Calculated properties

wurtzite GaN (space group P63mc), Fe on Ga's site next to interstitial N, charge -1, spin 3/2, about Cs symmetry, nucleus: Ga with 4 N at 1.89 to 1.96 Å, 3.19 Å from the atom with the most spin, mean of 2 alike / HSE06 (remark: the isotropic part lacks core polarization) / Fermi contact term for ⁶⁹Ga 8.28 MHz / anisotropic part (A∥ − a_iso)/2 of the ⁶⁹Ga hyperfine interaction -0.50 MHz